Calculated properties

thermal ALD of Ru on Ru(0001) from (1-isopropyl-4-methylbenzene)(cyclohexa-1,3-diene)ruthenium and O<sub>2</sub>, doses: 10 Pa for 2 s then 100 Pa for 10 s, with 5 s purges, chd: 1,3-cyclohexadiene, cymene: p-cymene by a mean-field microkinetic model on optB88-vdW//rev-vdW-DF2 (worse than guessing on published processes) (remark: this model missed its lab check; the model has no sink for the precursor's carbon, so any that stays limits growth; no sign that the precursor is stable) => highest temperature of the ALD window, scanned from 50 to 400 °C 400 °C